[r2SCAN] BaNa4As2 (R-3m, #166), (11-20) face, film thickness 12.5 Å: calculated smallest direct gap = 0.797 eV
[HSE06] Cu2Pt3Ti (P2/m, #10): volume = 14.0 Å³/atom
[HSE06] PtRhIr2 (P4/mmm, #123), neutral Rh-on-Ir antisite, 32-atom simulation cell, with respect to the elemental phases (remark: doubtful: it includes the strain energy of another functional's geometry): formation energy = -0.21 eV
[r2SCAN+D3(BJ)] Ga3Pd4La2Si (C222, #21), Cd substitutional on Ga (4-fold site), site fraction 1/9: density of states within about 0.4 eV of the Fermi level = 0.537 states/eV per atom
[r2SCAN] ScTi2Ga4 (I4/mmm), neutral Sc-on-Ga antisite, 28-atom cell: mean outward shift of the defect site's first shell of neighbours = 0.051 Å, largest shift of a host atom = 0.215 Å
[rev-vdW-DF2] gamma-H4NBr (P4/nmm), sheet, 1 layer: electron affinity = 2.66 eV
[r2SCAN+D4] Cd4S3Se (P-4m2), neutral Cd vacancy (next to 2 S and 2 Se), 32-atom cell, from the pure elements: formation energy = 4.23 eV
[HSE06] Pd8PtAs2 (P-1, #2), neutral vacant Pd site (next to 2 As), supercell of 33 atoms: density of states within about 0.4 eV of the Fermi level = 0.479 states/eV per atom
[LDA] Cu2YMg4 (R-3m, #166), neutral vacant Y site, 28-atom simulation cell, with respect to the elemental phases (remark: doubtful: it includes the strain energy of another functional's geometry): formation energy = 1.93 eV
[mBEEF] Hf6Fe5Ni (Immm) (remark: doubtful: it includes the strain energy of another functional's geometry): formation energy = -0.34 eV/atom
[PBEsol] MoW5 (C2/m, #12): calculated band gap = 0.00 eV
[PET-OMat-S (machine-learned potential)] YMn2Si2 (I4/mmm), (100) surface, 7.7 Å film: surface energy = 1.92 J/m2
[HSE12s] Ru2Si (Pnma, #62), Pb substitutional on Ru (site 2 of 2), site fraction 1/16: density of states within about 0.4 eV of the Fermi level = 0.420 states/eV per atom
[r2SCAN+D3(BJ)] SrAl4O7 (C2/c), P substituting for Al (site 2 of 2), 1 in 16: substitution energy = 5.21 eV
[MACE-MPA-0 (machine-learned potential)] SnPbS2 (P-1, #2), Sb substitutional on Sn, site fraction 1/8: substitution energy = 0.67 eV
[HSE06] MnCaP2O7 (P-1, #2), N substitutional on O (site 7 of 7), site fraction 1/28: calculated gap between filled and empty levels = 2.462 eV, net spin moment of the cell = 19 μB, largest spin moment on one atom = 4.481 μB
[PBEsol] ordered Hg0.2Zn0.8Te (I-4m2, #119), Bi substitutional on Te (site 1 of 3), site fraction 1/25: substitution energy = 1.88 eV
[LDA+U] Ni2SiO4 spinel, Ti substitutional on Si, site fraction 1/4: net spin moment of the cell = 16 μB, largest spin moment on one atom = 1.716 μB
[r2SCAN] Cu4Hf3Si4 (C2/m, #12), As substitutional on Si (3-fold site), site fraction 1/12: density of states within about 0.4 eV of the Fermi level = 0.377 states/eV per atom
[PBEsol] Mg2CoSn (P63/mmc): density of states within about 0.2 eV of the Fermi level = 0.569 states/eV per atom, shear modulus (Hill average) = 44.81 GPa, Young's modulus (Hill average) = 113.3 GPa, elastic constant C11 = 161.8 GPa, elastic constant C12 = 85.52 GPa, elastic constant C13 = 36.39 GPa
[PBEsol] GaNiY (Pnma, #62), (010) face, film thickness 4.2 Å: work function = 3.17 eV
[LAK] Pb4Mg4TeS3Se4 (P1, #1) (remark: doubtful: it includes the strain energy of another functional's geometry): energy of mixing from MgPbSSe and MgPbTeSe in the C2/m structure = 5.947 meV/atom
[BEEF-vdW] Pt2SSe3 (Cm), sheet, 1 layer (remark: doubtful): electron affinity = 4.83 eV
[PBEsol] AgScTe2 (R3m, #160), (11-20) face, film thickness 4.2 Å: calculated band gap = 1.50 eV
[LDA (VWN)] Mn2TmGe2 (I4/mmm, #139) (remark: doubtful): magnetic moment = 0.48 μB/atom
[r2SCAN+D3(BJ)] PtSSe (Pm, #6), ultrathin sheet, 1L nanosheet: electron affinity = 4.48 eV
[r2SCAN+D3(BJ)] Zn2GaMg (P-1): calculated band gap = 0.00 eV
[r2SCAN] CaTi2Ga4 (I4/mmm): formation energy = -0.49 eV/atom
[PBEsol] Cu2Ag3Co (P3m1, #156), (11-20) face, film thickness 8.2 Å: magnetic moment = 0.28 μB/atom
[r2SCAN] BaHBrCl (Pm) (remark: doubtful): electron effective mass = 0.60 m_e
[r2SCAN] ReMnBa2O6 (I4/mmm, #139), neutral vacant Ba site, supercell of 30 atoms: density of states within about 0.4 eV of the Fermi level = 0.290 states/eV per atom, spin polarisation near the Fermi level = -42.11 %, net spin moment of the cell = 12.78 μB, largest spin moment on one atom = 4.327 μB
[PBEsol] Ba3NaSbO6 (R-3c, #167), neutral Na-on-Sb antisite, 44-atom simulation cell, with respect to the elemental phases: formation energy = 8.57 eV